DFT results

| Crystal | Space group | System | Method | Result | observed |
|---|---|---|---|---|---|
| tetragonal SiS2 (110) | - | 11.4 Å slab | TPSS | ionization energy 6.86 eV | - |
| hexagonal NiSe (10-10) | - | 9.5 Å slab | LDA | vacuum work function 5.16 eV | - |
| TiSnS4 (110) | Imma | 5.1 Å slab | PBEsol | conduction band minimum below the vacuum level 5.58 eV | - |
| CaF2 (010) | Pmc2_1 | 12.5 Å slab | PET-MAD-S 1.6 (machine-learned potential) | surface formation energy 0.82 J m⁻² | CaF2 (Fm-3m): surface energy 0.45 J/m² (experimental) |